Simulation summary

ZrHfCl₈ (space group P2), biaxially strained by +1.5% in the (001) plane, cell otherwise fixed / HSE06@PBE / computed band gap Eg: 5.25 eV
GaSnSbSe₄, sheet / WC (remark: doubtful) / electron affinity χ: 4.68 eV
SbAlAs₂ (space group P3m1) / PBE / bulk modulus B0: 42 GPa
Pb2ZrTiO6 (space group Pmm2) / HSE06 / computed Eg (direct): 3.716 eV
Pb₄SSe₂Te (space group Cm) / MACE-MPA-0 (machine-learned potential) / bulk modulus B0: 40 GPa
rock-salt TaC (space group Fm-3m), +1.5% uniaxial strain along [001] / PET-MAD-S 1.6 (machine-learned potential) / lowest ω_opt(Γ) (< 0 if imaginary): 464.8 1/cm
SnTiBa₂O₆ (space group Fm-3m) / PBE / computed band gap Eg: 2.67 eV
WNbSi₄ (space group F222) / PBEsol / DOS at EF: 0.487 states/eV per atom